crystal  space group  system  functional  remark  energy of substitution [eV]
tetragonal TaW3  P4/mmm  Ti on the W site (Ti_{W}) (next to 8 W), substituted fraction x = 1/24  MACE-MPA-0 (machine-learned potential)  -  0.0
TiTa4Mo5  P4/mmm  Hf substituting for Ti, 1 in 4  r2SCAN+SOC  doubtful: it includes the strain energy of another functional's geometry  0.2
perovskite YTiO3  Pnma  Mo substituting for Ti, 1 in 8  r2SCAN  -  3.9
L21 NbCo2Al  -  Sc on the Nb site (Sc_{Nb}), substituted fraction x = 1/8  SevenNet-0 (machine-learned potential)  -  -0.8